Computed values

| Formula | System | Method | Remark | log₁₀ of the forward rate constant k$_f$ (s⁻¹) at 200 °C | log₁₀ of the forward rate constant k$_f$ (s⁻¹) at 300 °C | log₁₀ of the forward rate constant k$_f$ (s⁻¹) at 400 °C | log10 of the reverse rate coefficient in s⁻¹ per surface site at 300 °C, for unit coverages of the reacting species |
|---|---|---|---|---|---|---|---|
| the reaction HCOOH* → COOH* + H* on Rh(211) precovered with 1.7 acac per nm² | 1.78 nm² cell, acac: acetylacetonate | harmonic transition-state theory on optB88-vdW//rev-vdW-DF2 | the same calculation in rev-vdW-DF2 missed its lab check on clean surfaces' barriers; no saddle, as the path falls straight to the products | 10.0 | 10.4 | 10.7 | 2.8 |